Computed values

Sr2CuSi3 (space group Fmmm), (110) surface by r2SCAN => work function φ 3.2 eV
L10 PdAu (space group P4/mmm), (201) surface by r2SCAN => work function φ 5.2 eV
In₃GaBi₄ (space group P4̄3m), (210) surface by r2SCAN+rVV10 => work function φ 4.2 eV
MnFeGa₂ (space group I4/mmm), (100) surface by r2SCAN => work function φ 4.6 eV
Fe₃GaSi₂ (space group P4/mmm), (103) surface, no spin by r2SCAN => work function φ 4.9 eV
TiSb2 (space group I4/mcm), (211) surface by r2SCAN => work function φ 4.4 eV
VPd₆Al (space group P4/mmm), (112) surface by r2SCAN => work function φ 4.7 eV
TlSn2Se3 (space group Immm), (103) surface by r2SCAN+rVV10 => work function φ 4.4 eV
Cu₅GeP (space group P4/mmm), (112) surface by r2SCAN => work function φ 4.8 eV
Hf₂CuGe₄ (space group Cmcm), (151) surface by LDA => work function φ 4.6 eV
La₄Cu₂O (space group I4/mmm), (112) surface by r2SCAN+rVV10 => work function φ 3.2 eV
SrNi₂Ge₂ (space group I4/mmm), (103) surface, no spin by r2SCAN => work function φ 3.5 eV
Ti₂Cu (space group I4/mmm), (103) surface by r2SCAN => work function φ 4.2 eV
Ti₆InBi (space group Pm3̄), (211) surface by r2SCAN => work function φ 3.7 eV
SrRhAl4 (space group Pmma), (001) surface by r2SCAN => work function φ 2.6 eV
BaAgGa₆ (space group P4/mmm), (211) surface by r2SCAN => work function φ 3.5 eV
InBi (space group Fm3̄m), (210) surface by r2SCAN+rVV10 => work function φ 4.2 eV
Ni5Pt4 (space group I4/mmm), (211) surface by r2SCAN => work function φ 4.8 eV
ScNi4Sn (space group F-43m), (110) surface, no spin by r2SCAN => work function φ 4.2 eV
Ti2Si (space group I4/mcm), (201) surface by PBEsol => work function φ 3.8 eV
RhSb₂ (space group P2₁/c), (010) surface by r2SCAN => work function φ 4.7 eV
Mo3Al2C (space group P4132), (110) surface by r2SCAN => work function φ 4.3 eV
Pd2PtCu (space group Cmmm), (021) surface by r2SCAN => work function φ 5.2 eV
eta′-Cu₆Sn₅, (100) surface by r2SCAN => work function φ 4.5 eV